compound	space group	case	functional	average volume per atom [Å³/atom]
Hf2Ti2CN	I-4m2	1 + 1 superlattice	DFT-PBEsol	14.2
Ni2SnBi	P-6m2	1:1 superlattice	MACE-MPA-0 (machine-learned potential)	18.8
MgZnSn2Se4	Pm	2 + 2 superlattice	SevenNet-l3i5 (machine-learned potential)	28.7
AgPt	P3m1	4:4 superlattice	PET-MAD-S 1.6 (machine-learned potential)	16.2
Pb2Sn2SeSTe2	Pm	1 + 1 superlattice	MACE-MPA-0 (machine-learned potential)	31.3
WMoCo6	P-6m2	-	RPBE	11.8
Hf2NbNiSi4	Pm	-	PET-OMat-S (machine-learned potential)	15.6
CrFeC2	P-6m2	-	PET-OMat-S (machine-learned potential)	9.5
HfZrTi2O8	P2	1:1 superlattice	MACE-MPA-0 (machine-learned potential)	11.6
CdHgZn2Se2Te2	Pmm2	1:1 superlattice	PET-OMat-S+D3(BJ) (machine-learned potential)	28.5
ZrTi2VSi2Ge2	Pmmm	2 + 2 superlattice	DFT-PBE	15.9
BaSrW2O6	P4/mmm	-	DFT-PBE	13.1
InGaAsP	P-4m2	2 + 2 superlattice	DFT-PBE	25.0
Cs2SnPbCl6	P4/mmm	1 + 1 superlattice	DFT-PBEsol	34.7
zinc-blende SiGe	F-43m	1 + 1 superlattice	AM05	21.3
SnCdSeS	R-3m	2:2 superlattice	PET-OMat-S (machine-learned potential)	24.4
Zr2NiPtGe2	P-4m2	2:2 superlattice	DFT-PBEsol	17.9
zinc-blende AlP	F-43m	-	WC	20.8
MoWSSe3	P3m1	1 + 1 superlattice	CHGNet 0.3.0+D3(BJ) (machine-learned potential)	19.3
Li4TeSeO6	P1	2:2 superlattice	SevenNet-0 (machine-learned potential)	12.8
ScInAlN3	Cm	-	PET-OMat-S (machine-learned potential)	13.5
Ag2Cu2NiPdSn2	Pm	1:1 superlattice	DFT-PBEsol	15.3
BaSrHfSnO6	F-43m	1 + 1 superlattice	DFT-r2SCAN	14.0
InGaSb2	P3m1	4 + 4 superlattice	DFT-PBEsol	31.4